Relaxed structures from a DFT study of an adlayer of N(CH3)2 on Al-terminated NiAl(100)

They can include metastable forms and reference structures, such as a clean host or a free molecule. Learned potentials proposed many of the starting structures, and made any amorphous part.

A slab (Al48C14H42N7Ni36), relaxed in rev-vdW-DF2 with the first 48 atoms held:
147
Lattice="10.3862 0 0 -3.9947 9.5872 0 0 0 25" pbc="T T F"
Al 1.997 0.4 6
Al 5.992 1.198 6
Al -0.399 1.997 6
Al 3.595 2.796 6
Al 7.59 3.595 6
Al 1.198 4.394 6
Al 5.193 5.193 6
Al -1.198 5.992 6
Al 2.796 6.791 6
Al 6.791 7.59 6
Al 0.399 8.389 6
Al 4.394 9.188 6
Ni 0 0 7.44
Ni 3.995 0.799 7.44
Ni 7.989 1.598 7.44
Ni 1.598 2.397 7.44
Ni 5.593 3.196 7.44
Ni -0.799 3.995 7.44
Ni 3.196 4.794 7.44
Ni 7.19 5.593 7.44
Ni 0.799 6.392 7.44
Ni 4.794 7.19 7.44
Ni -1.598 7.989 7.44
Ni 2.397 8.788 7.44
Al 1.997 0.4 8.881
Al 5.992 1.198 8.881
Al -0.399 1.997 8.881
Al 3.595 2.796 8.881
Al 7.59 3.595 8.881
Al 1.198 4.394 8.881
Al 5.193 5.193 8.881
Al -1.198 5.992 8.881
Al 2.796 6.791 8.881
Al 6.791 7.59 8.881
Al 0.399 8.389 8.881
Al 4.394 9.188 8.881
Ni 0 0 10.321
Ni 3.995 0.799 10.321
Ni 7.989 1.598 10.321
Ni 1.598 2.397 10.321
Ni 5.593 3.196 10.321
Ni -0.799 3.995 10.321
Ni 3.196 4.794 10.321
Ni 7.19 5.593 10.321
Ni 0.799 6.392 10.321
Ni 4.794 7.19 10.321
Ni -1.598 7.989 10.321
Ni 2.397 8.788 10.321
Al 2.003 0.418 11.706
Al 5.996 1.213 11.717
Al -0.38 2.006 11.686
Al -1.222 6.002 11.721
Al 2.805 6.762 11.726
Al 0.369 8.392 11.742
Al 4.368 9.168 11.734
Al 3.63 2.803 11.773
Al 7.567 3.625 11.768
Al 1.223 4.429 11.774
Al 5.185 5.17 11.779
Al 6.802 7.535 11.765
Ni 6.384 9.493 13.12
Ni 4.04 0.794 13.209
Ni 7.981 1.67 13.195
Ni -0.805 4.025 13.166
Ni 0.735 6.474 13.247
Ni 2.303 8.741 13.171
Ni 1.698 2.536 13.276
Ni 5.605 3.217 13.348
Ni 4.826 7.115 13.264
Ni -1.591 8.027 13.282
Ni 3.307 4.697 13.371
Ni 7.084 5.524 13.378
Al -0.356 1.981 14.316
Al 1.991 0.458 14.368
Al 6.051 1.141 14.441
Al -1.242 6.012 14.422
Al 2.783 6.778 14.408
Al 4.385 9.227 14.475
Al 1.16 4.506 14.659
Al 6.745 7.631 14.705
Al 3.595 2.688 14.826
Al 7.721 3.536 14.794
Al 5.21 5.122 14.926
Al 0.388 8.42 14.874
H 0.178 0.679 16.127
H 1.898 0.127 16.314
H 5.675 0.989 16.283
H -0.362 2.51 16.325
H -1.087 5.665 16.296
H 7.497 5.95 16.284
N 3.94 9.232 16.262
H 1.399 2.218 16.43
H 5.992 2.795 16.4
H 2.88 5.452 16.354
H 2.708 7.53 16.433
N 0.846 4.239 16.482
H 4.472 7.206 16.501
N 6.746 8.226 16.514
N 3.965 2.252 16.648
H 8.268 1.599 16.712
N 8.063 3.941 16.665
C -2.095 5.343 16.739
C -3.176 9.55 16.666
C 5.35 1.982 16.773
C 0.605 2.88 16.794
N 4.915 5.09 16.805
H -1.656 7.654 16.786
C 3.703 7.928 16.786
N 0.302 8.427 16.78
C 8.238 0.64 17.232
C 3.534 5.191 17.191
H 0.942 6.15 17.328
C -0.868 7.956 17.475
H 2.101 9.258 17.515
H 3.169 4.234 17.565
C 0.783 5.109 17.637
H 0.876 0.284 17.719
H 5.902 6.736 17.687
H 9.202 0.512 17.757
H 5.647 1.779 17.811
H -1.984 5.708 17.766
C 6.45 7.658 17.816
C 3.273 1.974 17.901
H 0.477 2.695 17.873
H 3.628 7.921 17.883
C 1.199 8.78 17.863
H 7.48 0.699 18.035
H 2.834 0.967 17.961
C 8.17 3.349 18.009
H 3.395 5.93 18.001
H 2.479 2.694 18.118
C 5.541 4.734 18.067
H 6.612 4.832 18.055
H -1.281 8.739 18.143
H 9.038 2.699 18.16
H -0.185 5.044 18.155
H -0.622 7.124 18.162
H 7.282 2.774 18.293
H 5.275 3.713 18.392
H 1.537 4.855 18.404
H -3.029 7.451 18.418
H 5.825 8.335 18.425
H 1.479 7.883 18.46
H 0.697 9.461 18.578
H 3.976 2.057 18.748
H 8.267 4.143 18.767
H 5.162 5.396 18.876

A slab (Al48C14H42N7Ni36), relaxed in rev-vdW-DF2 with the first 48 atoms held:
147
Lattice="10.3862 0 0 -3.9947 9.5872 0 0 0 25" pbc="T T F"
Al 1.997 0.4 6
Al 5.992 1.198 6
Al -0.399 1.997 6
Al 3.595 2.796 6
Al 7.59 3.595 6
Al 1.198 4.394 6
Al 5.193 5.193 6
Al -1.198 5.992 6
Al 2.796 6.791 6
Al 6.791 7.59 6
Al 0.399 8.389 6
Al 4.394 9.188 6
Ni 0 0 7.44
Ni 3.995 0.799 7.44
Ni 7.989 1.598 7.44
Ni 1.598 2.397 7.44
Ni 5.593 3.196 7.44
Ni -0.799 3.995 7.44
Ni 3.196 4.794 7.44
Ni 7.19 5.593 7.44
Ni 0.799 6.392 7.44
Ni 4.794 7.19 7.44
Ni -1.598 7.989 7.44
Ni 2.397 8.788 7.44
Al 1.997 0.4 8.881
Al 5.992 1.198 8.881
Al -0.399 1.997 8.881
Al 3.595 2.796 8.881
Al 7.59 3.595 8.881
Al 1.198 4.394 8.881
Al 5.193 5.193 8.881
Al -1.198 5.992 8.881
Al 2.796 6.791 8.881
Al 6.791 7.59 8.881
Al 0.399 8.389 8.881
Al 4.394 9.188 8.881
Ni 0 0 10.321
Ni 3.995 0.799 10.321
Ni 7.989 1.598 10.321
Ni 1.598 2.397 10.321
Ni 5.593 3.196 10.321
Ni -0.799 3.995 10.321
Ni 3.196 4.794 10.321
Ni 7.19 5.593 10.321
Ni 0.799 6.392 10.321
Ni 4.794 7.19 10.321
Ni -1.598 7.989 10.321
Ni 2.397 8.788 10.321
Al 2.003 0.418 11.706
Al 5.995 1.214 11.717
Al -0.381 2.006 11.686
Al -1.222 6.002 11.721
Al 2.805 6.762 11.726
Al 0.368 8.393 11.741
Al 4.368 9.169 11.733
Al 3.63 2.803 11.774
Al 7.567 3.625 11.768
Al 1.222 4.429 11.773
Al 5.185 5.17 11.779
Al 6.801 7.535 11.765
Ni 6.384 9.494 13.119
Ni 4.04 0.795 13.209
Ni 7.98 1.671 13.194
Ni -0.807 4.026 13.165
Ni 0.734 6.475 13.246
Ni 2.302 8.741 13.17
Ni 1.697 2.537 13.276
Ni 5.604 3.217 13.349
Ni 4.825 7.116 13.264
Ni -1.592 8.028 13.283
Ni 3.307 4.699 13.371
Ni 7.082 5.525 13.379
Al -0.357 1.982 14.315
Al 1.99 0.459 14.368
Al 6.051 1.141 14.443
Al -1.243 6.013 14.421
Al 2.782 6.779 14.408
Al 4.384 9.227 14.473
Al 1.159 4.508 14.658
Al 6.743 7.634 14.705
Al 3.593 2.691 14.826
Al 7.718 3.538 14.795
Al 5.208 5.124 14.928
Al 0.385 8.421 14.874
H 0.171 0.685 16.128
H 1.891 0.132 16.315
H 5.667 0.993 16.287
H -0.369 2.517 16.32
H -1.092 5.668 16.297
H 7.492 5.953 16.284
N 3.927 9.237 16.258
H 1.392 2.223 16.428
H 5.987 2.799 16.403
H 2.878 5.451 16.354
H 2.697 7.534 16.431
N 0.842 4.243 16.48
H 4.462 7.212 16.497
N 6.738 8.232 16.513
N 3.958 2.258 16.648
H 8.258 1.604 16.707
N 8.058 3.944 16.665
C -2.1 5.346 16.739
C -3.183 9.556 16.666
C 5.343 1.986 16.776
C 0.599 2.886 16.791
N 4.914 5.095 16.806
H -1.663 7.66 16.782
C 3.692 7.933 16.782
N 0.296 8.432 16.78
C 8.227 0.645 17.227
C 3.532 5.195 17.193
H 0.939 6.154 17.327
C -0.876 7.96 17.472
H 2.093 9.262 17.52
H 3.17 4.239 17.571
C 0.78 5.113 17.636
H 0.868 0.29 17.719
H 5.888 6.744 17.686
H 9.192 0.515 17.751
H 5.638 1.784 17.814
H -1.989 5.711 17.766
C 6.441 7.664 17.815
C 3.266 1.981 17.901
H 0.469 2.7 17.87
H 3.619 7.927 17.88
C 1.19 8.784 17.865
H 7.47 0.706 18.031
H 2.831 0.972 17.965
C 8.165 3.351 18.009
H 3.392 5.937 18
H 2.467 2.698 18.114
C 5.539 4.741 18.069
H 6.61 4.846 18.061
H -1.289 8.742 18.14
H 9.03 2.698 18.159
H -0.188 5.049 18.154
H -0.631 7.127 18.159
H 7.275 2.779 18.294
H 5.278 3.719 18.393
H 1.533 4.859 18.403
H -3.039 7.453 18.417
H 5.819 8.344 18.425
H 1.469 7.888 18.463
H 0.687 9.465 18.579
H 3.966 2.071 18.75
H 8.266 4.145 18.767
H 5.155 5.401 18.877

A slab (Al48C14H42N7Ni36), relaxed in rev-vdW-DF2 with the first 48 atoms held:
147
Lattice="10.3862 0 0 -3.9947 9.5872 0 0 0 25" pbc="T T F"
Al 1.997 0.4 6
Al 5.992 1.198 6
Al -0.399 1.997 6
Al 3.595 2.796 6
Al 7.59 3.595 6
Al 1.198 4.394 6
Al 5.193 5.193 6
Al -1.198 5.992 6
Al 2.796 6.791 6
Al 6.791 7.59 6
Al 0.399 8.389 6
Al 4.394 9.188 6
Ni 0 0 7.44
Ni 3.995 0.799 7.44
Ni 7.989 1.598 7.44
Ni 1.598 2.397 7.44
Ni 5.593 3.196 7.44
Ni -0.799 3.995 7.44
Ni 3.196 4.794 7.44
Ni 7.19 5.593 7.44
Ni 0.799 6.392 7.44
Ni 4.794 7.19 7.44
Ni -1.598 7.989 7.44
Ni 2.397 8.788 7.44
Al 1.997 0.4 8.881
Al 5.992 1.198 8.881
Al -0.399 1.997 8.881
Al 3.595 2.796 8.881
Al 7.59 3.595 8.881
Al 1.198 4.394 8.881
Al 5.193 5.193 8.881
Al -1.198 5.992 8.881
Al 2.796 6.791 8.881
Al 6.791 7.59 8.881
Al 0.399 8.389 8.881
Al 4.394 9.188 8.881
Ni 0 0 10.321
Ni 3.995 0.799 10.321
Ni 7.989 1.598 10.321
Ni 1.598 2.397 10.321
Ni 5.593 3.196 10.321
Ni -0.799 3.995 10.321
Ni 3.196 4.794 10.321
Ni 7.19 5.593 10.321
Ni 0.799 6.392 10.321
Ni 4.794 7.19 10.321
Ni -1.598 7.989 10.321
Ni 2.397 8.788 10.321
Al 1.984 0.403 11.712
Al 5.987 1.199 11.7
Al -0.382 1.986 11.684
Al 7.578 3.613 11.741
Al -1.214 6.008 11.711
Al 2.809 6.776 11.739
Al 3.609 2.802 11.754
Al 1.242 4.436 11.757
Al 5.173 5.197 11.772
Al 6.798 7.562 11.764
Al 0.39 8.384 11.759
Al 4.375 9.154 11.759
Ni -0.738 4.013 13.108
Ni 4.005 0.781 13.17
Ni 7.976 1.581 13.174
Ni 1.67 2.519 13.245
Ni 2.368 8.753 13.239
Ni 6.337 9.465 13.215
Ni 5.557 3.223 13.251
Ni 7.08 5.586 13.31
Ni 0.776 6.463 13.262
Ni 4.822 7.171 13.29
Ni -1.597 8.016 13.283
Ni 3.292 4.719 13.375
Al -0.377 1.984 14.313
Al 1.98 0.442 14.377
Al 5.998 1.183 14.398
Al -1.231 5.99 14.392
Al 2.811 6.778 14.446
Al 7.663 3.555 14.512
Al 1.172 4.482 14.673
Al 4.371 9.301 14.731
Al 3.568 2.679 14.776
Al 6.748 7.577 14.758
Al 5.242 5.082 14.902
Al 0.386 8.404 14.863
H 0.14 0.535 16.237
H 5.624 0.819 16.204
H -0.322 2.392 16.249
H 5.956 2.646 16.226
H 1.877 0.02 16.328
N 7.971 3.812 16.315
H -1.028 5.43 16.253
H 4.353 7.032 16.342
H 2.582 7.529 16.301
H 1.431 2.088 16.372
H 2.95 5.372 16.43
N 0.898 4.117 16.496
H 7.61 5.881 16.457
C 5.33 1.842 16.648
N 3.945 2.138 16.571
N 6.776 8.084 16.595
N 4.009 9.107 16.591
C 0.642 2.751 16.747
C -2.032 5.115 16.703
H -1.601 7.491 16.717
C 3.609 7.74 16.736
C -3.172 9.421 16.74
H 8.093 1.842 16.834
N 5.003 4.988 16.795
N 0.325 8.337 16.775
C 3.627 5.031 17.219
C 8.082 2.811 17.332
H 1.046 5.981 17.437
C -0.834 7.786 17.433
H 3.278 4.039 17.501
H 2.101 9.197 17.556
H 5.679 1.68 17.676
C 0.882 4.929 17.697
H 0.93 0.146 17.79
C 3.299 1.846 17.845
H 0.474 2.521 17.813
H -1.813 5.195 17.778
H 3.445 7.468 17.785
C 8.37 0.031 17.919
H 9.27 0.652 17.915
H 2.925 0.815 17.927
H 8.993 2.91 17.939
H 5.63 6.896 17.905
C 6.562 7.461 17.893
C 1.192 8.705 17.881
C 5.667 4.597 18.026
H 6.743 4.659 17.995
H 2.47 2.522 18.067
H 7.253 2.8 18.058
H 3.506 5.676 18.109
H -0.569 6.93 18.081
H -1.292 8.52 18.128
H -0.074 4.856 18.243
H 7.364 6.775 18.206
H 5.375 3.579 18.341
H 7.567 0.629 18.392
H 1.654 4.63 18.427
H 1.471 7.811 18.482
H 4.572 8.79 18.61
H 0.665 9.372 18.59
H 4.016 1.987 18.674
H 6.507 8.225 18.681
H 5.334 5.25 18.861
